Simulation summary

At the HSE06 level, SrCaAgMg [Pm, No. 6] (1 + 1 superlattice) shows a calculated band-gap energy of 0.0 eV.
At the HSE06 level, HfTiCr4 [Pmma, No. 51] (2 + 2 superlattice) shows a cell volume per atom of 14 Å³ per atom.
At the rVV10 level, ZnCdC2N4 [R-3m, No. 166] (1 + 1 superlattice) shows a cell volume per atom of 12 Å³ per atom.
According to r2SCAN, LaYAu2O4 [P-6m2, No. 187] (2 + 2 superlattice) has a calculated band-gap energy of 3.1 eV.
According to LDA, Ta2Mo3W3 [Pmmm, No. 47] (1 + 1 superlattice) has a density of states within about 0.4 eV of the Fermi energy of 0.460 states/eV per atom.
At the TPSS level, MgAuB4 [P6/mmm, No. 191] (1 + 1 superlattice) shows a density of states within about 0.4 eV of the Fermi energy of 0.270 states/eV per atom.
At the PBEsol level, AuSn4Sb [R-3m, No. 166] shows an E_f of 0.0 eV per atom.
According to OFR2, KRuO3 [Pm-3m, No. 221] (remark: doubtful: it includes the strain energy of another functional's geometry) has an E_f of -1.3 eV per atom.